When monoclinic PbWSSe3 (Pm) is calculated with RPA@r²SCAN, the formation energy per atom is -0.30 eV atom⁻¹.
When unstrained Cr2B (tetragonal, I4/mcm) is measured, the band gap is 0 eV (metallic, no gap). When tetragonal Cr2B (I4/mcm) (+2% (001) biaxial strain, out-of-plane dimension fixed) is calculated with PBEsol, the theoretical energy band gap is 0.00 eV.
When tetragonal PtNi4 (I4/m) ((001) in-plane biaxial strain of +1.6%) is calculated with PBEsol, the D(E) averaged from about 0.2 eV below to about 0.2 eV above EF is 1.537 states/eV per atom, the DOS spin polarization near EF is -73.47 %, the maximum site-projected spin moment is 0.638 μB, the E_MAE (easy axis > 0) is -0.332 meV atom⁻¹, the magnetocrystalline anisotropy constant K (K > 0 for an easy axis) is -4.611 MJ/m³ and the orbital moment of the most magnetic element is 0.027 μB.
When tetragonal ScRuIn5 (P4/mmm) is calculated with HSE06, the lowest zone-centre optic mode frequency (negative when imaginary) is 77.60 cm-1.
We ran r2SCAN on In2Al2SbAs3 (P3m1) and found that its formation energy per atom is -0.39 eV atom⁻¹.
We ran LDA on monoclinic Mo2ReSnS8 (Pm) and found that its D(E) averaged from about 0.4 eV below to about 0.4 eV above EF is 0.313 states/eV per atom.
In experiments on BaF2 (cubic, Fm-3m) at ambient pressure, the refractive index is 1.4744 (single crystal, at 589 nm, 298 K). We ran PBEsol on Ni2In-type BaF2 (at 4 gigapascals) and found that its strong-absorption onset (α = 10 μm⁻¹) is 7.090 eV, its reflectance (589 nm) is 7.325 %, its optical constant n at 589 nm is 1.742, its 589 nm extinction coefficient is 0.000, its optical constant n at 193 nm is 2.030 and its 193 nm extinction coefficient is 0.000.
We ran r²SCAN+rVV10 on Ti2Ir (I4/mcm) (on the lattice of Zr2Ir) and found that its D(E) averaged from about 0.2 eV below to about 0.2 eV above EF is 1.135 states/eV per atom.